Computed values

We ran optB88-vdW on a neutral oxygen vacancy (V_O) (3-fold site) in CrLaP2O8 [P-3] (36-atom cell) and found that its net spin magnetisation per cell is 9 μ_B and its largest local magnetic moment (spin contribution) is 2.834 μ_B.

When a neutral indium vacancy (V_In) (site 1 of 2) in PbIn2CaBr6 [R3] (30-atom cell) is calculated with GGA-PBEsol, the net spin magnetisation per cell is 1 μ_B and the largest local magnetic moment (spin contribution) is 0.328 μ_B.

We ran r2SCAN+D3(BJ)-ATM on substitutional lithium on the magnesium site (Li_Mg) (site 1 of 3) in MoMg3O6 [R3] (1 in 21) and found that its net spin magnetisation per cell is 1 μ_B and its largest local magnetic moment (spin contribution) is 0.195 μ_B.

When Ga substituting for Si (next to 6 Ca and 3 Sr) in SrCaSi [P31m] (1 in 9) is calculated with LDA (remark: doubtful), the net spin magnetisation per cell is 0.001 μ_B and the largest local magnetic moment (spin contribution) is 0.000 μ_B.

We ran GGA-PBEsol on substitutional nickel on the iron site (Ni_Fe) (site 2 of 2) in Fe2KRbSe4 [C2] (1 in 8) and found that its net spin magnetisation per cell is 2 μ_B and its largest local magnetic moment (spin contribution) is 2.710 μ_B.

When a neutral oxygen vacancy (Vac_O) (site 5 of 5) in vanadium(V) oxide [Cc] (28-atom cell) is calculated with PBEsol+U, the net spin magnetisation per cell is 1.997 μ_B and the largest local magnetic moment (spin contribution) is 0.989 μ_B.

We ran HSEsol on substitutional carbon on the nitrogen site (C_N) (next to 3 Cr and 3 Ti) in ZrTi2CrN4 [R3m] (1 in 16) and found that its net spin magnetisation per cell is 8.154 μ_B and its largest local magnetic moment (spin contribution) is 2.417 μ_B.

When a neutral tungsten antisite on the tellurium site (W_Te) (site 2 of 2) in MoW2Se2Te4 [P-6m2] (36-atom cell) is calculated with LDA (remark: doubtful), the net spin magnetisation per cell is 0.001 μ_B and the largest local magnetic moment (spin contribution) is 0.000 μ_B.